- the reaction Si2Cl6* → SiCl2SiCl3* + Cl* on Si-terminated ZrSi2(021) (axes c < a < b): rev-vdW-DF2 (remark: DFT didn't follow the whole path) Si-Cl bond length in the transition state (breaking bond) 2.11 angstrom, modulus of the imaginary harmonic frequency of the transition structure on a rigid slab 54 cm-1, net atomic Bader charges summed over the adsorbate in the transition state -0.29 e, ΔZPE‡ (forward) -0.02 eV
- cleavage of SiH3Cl* into SiH3* + Cl* on a Mo3Si(110) slab terminated by Si and pre-covered by 3.7 PF3 per nm², 1.35 nm² cell: rev-vdW-DF2 (remark: the layer rearranges into a higher form than its reference, and a lower one may exist) Si-Cl bond length in the transition state (breaking bond) 2.59 angstrom, modulus of the imaginary harmonic frequency of the transition structure on a rigid slab 111 cm-1, net atomic Bader charges summed over the adsorbate in the transition state -0.64 e, ΔZPE‡ (forward) -0.04 eV